Q: What does r2SCAN+D3(BJ) give for H5NBr2 in Imm2 (at 2 GPa) (remark: without LO-TO splitting)?
A: The ω_max(Γ) is 3264 1/cm.